ordered Hf0.5Zr0.5O2 (space group Pc, No. 7), carbon–aluminum complex (CO–AlZr), polar orthorhombic phase, Hf and Zr in alternate (001) planes, charge 0, spin 1/2, on the O site with 1 Hf and 2 Zr at a mean 2.11 Å, about C1 symmetry, nucleus: Hf with 7 O at 2.09 to 2.24 Å, 3.11 Å from the atom with the most spin by r²SCAN on HSE06 geometries (remark: the isotropic part lacks core polarization) → ¹⁷⁷Hf Fermi contact hyperfine interaction 21.9 MHz, ¹⁷⁷Hf dipolar HFC A_dip (A∥ = A_iso + 2A_dip) 1.15 MHz